{"formula": "B2 AuZn", "sg": "Pm3̄m", "xc": "SCAN", "mean density of states in a window of roughly ±0.4 eV centred on EF [states/eV per atom]": 0.226}
{"formula": "ZrMn4Al8", "sg": "I4/mmm", "case": "Ga substituting for Al (14-fold site), 12.5% Ga", "xc": "r2SCAN", "mean density of states in a window of roughly ±0.4 eV centred on EF [states/eV per atom]": 0.551}
{"formula": "TaNb₂WO₈", "sg": "P1̄", "xc": "PBEsol", "mean density of states in a window of roughly ±0.4 eV centred on EF [states/eV per atom]": 0.446}
{"formula": "Rb₂SbCl₆", "sg": "Fm3̄m", "case": "neutral interstitial O atom (Oᵢ), supercell of 36 atoms", "xc": "PBEsol", "mean density of states in a window of roughly ±0.4 eV centred on EF [states/eV per atom]": 0.185}
{"formula": "Heusler LiPd₂Ge", "case": "Al substitutional on Ge (AlGe), x_Al = 25%", "xc": "AM05", "mean density of states in a window of roughly ±0.4 eV centred on EF [states/eV per atom]": 0.442}
{"formula": "In₃P₂As", "sg": "I4/mmm", "xc": "r2SCAN", "mean density of states in a window of roughly ±0.4 eV centred on EF [states/eV per atom]": 0.461}
{"formula": "Nb₃AlC₂", "sg": "P6₃/mmc", "xc": "PBEsol", "mean density of states in a window of roughly ±0.4 eV centred on EF [states/eV per atom]": 0.283}
{"formula": "Zr₃Ta₂C₅", "sg": "C2/m", "case": "Na substitutional on Zr (NaZr) (site 2 of 2), site fraction 1/9", "xc": "r²SCAN+SOC", "mean density of states in a window of roughly ±0.4 eV centred on EF [states/eV per atom]": 0.189}
{"formula": "NbP", "sg": "P6₃/mmc", "xc": "PBE", "mean density of states in a window of roughly ±0.4 eV centred on EF [states/eV per atom]": 0.413}
{"formula": "Ta₉Co₂S₆", "sg": "P6̄2m", "xc": "revPBE", "mean density of states in a window of roughly ±0.4 eV centred on EF [states/eV per atom]": 0.518}
{"formula": "SnGe", "sg": "Pmma", "xc": "r2SCAN", "mean density of states in a window of roughly ±0.4 eV centred on EF [states/eV per atom]": 0.081}
{"formula": "Ti₂InN", "sg": "P6₃/mmc", "case": "Pb substitutional on In (PbIn), site fraction 1/8", "xc": "WC", "mean density of states in a window of roughly ±0.4 eV centred on EF [states/eV per atom]": 0.536}
{"formula": "VWN₂", "sg": "P6̄m2", "xc": "PBE", "mean density of states in a window of roughly ±0.4 eV centred on EF [states/eV per atom]": 0.464}
{"formula": "HfTi₄VN₆", "sg": "P3m1", "case": "O substitutional on N (O_N) (site 2 of 6), x_O = 16.7%", "xc": "LDA", "mean density of states in a window of roughly ±0.4 eV centred on EF [states/eV per atom]": 0.460}
{"formula": "TiPd4Te6Se4", "sg": "P3m1", "xc": "LDA", "mean density of states in a window of roughly ±0.4 eV centred on EF [states/eV per atom]": 0.489}
{"formula": "LaIrGe₃", "sg": "I4mm", "case": "In substitutional on Ge (InGe) (5-fold site), site fraction 1/15", "xc": "LDA", "mean density of states in a window of roughly ±0.4 eV centred on EF [states/eV per atom]": 0.337}
{"formula": "HfZr₂TiSi₄", "sg": "Pm", "case": "neutral interstitial O atom (Oᵢ), supercell of 32 atoms", "xc": "r2SCAN", "mean density of states in a window of roughly ±0.4 eV centred on EF [states/eV per atom]": 0.355}
{"formula": "MnP-type PtGe", "sg": "Pnma", "xc": "PBEsol", "mean density of states in a window of roughly ±0.4 eV centred on EF [states/eV per atom]": 0.270}
{"formula": "LuAl₃", "sg": "P6₃/mmc", "case": "Pb substitutional on Al (PbAl), site fraction 1/18", "xc": "LAK", "mean density of states in a window of roughly ±0.4 eV centred on EF [states/eV per atom]": 0.301}
{"formula": "PdNi₅", "sg": "C2/m", "case": "Ag substitutional on Ni (AgNi) (next to 9 Ni and 3 Pd), site fraction 1/30", "xc": "PBEsol", "mean density of states in a window of roughly ±0.4 eV centred on EF [states/eV per atom]": 1.474, "electron spin polarization in an energy window around EF [%]": -66.04, "net spin magnetic moment per cell [μ_B]": 21.21, "largest atomic spin magnetic moment [μ_B]": 0.746}
{"formula": "PtNiCuAl₂", "sg": "P3m1", "xc": "PBEsol", "mean density of states in a window of roughly ±0.4 eV centred on EF [states/eV per atom]": 0.448}
{"formula": "1T-PtSe2", "sg": "P-3m1", "case": "Br substituting for Se, under -1.5% of biaxial strain in the (0001) plane, 1 in 18", "xc": "PBE", "mean density of states in a window of roughly ±0.4 eV centred on EF [states/eV per atom]": 0.290}
{"formula": "WGe₂", "sg": "I4/mmm", "case": "neutral antisite W on the Ge sublattice (WGe), supercell of 27 atoms", "xc": "PBEsol", "mean density of states in a window of roughly ±0.4 eV centred on EF [states/eV per atom]": 0.344}
{"formula": "LiAlPI", "sg": "R3m", "xc": "PBE", "remark": "doubtful: the average over energy may be far from the value at the Fermi level itself, and can even change the other way", "mean density of states in a window of roughly ±0.4 eV centred on EF [states/eV per atom]": 0.199}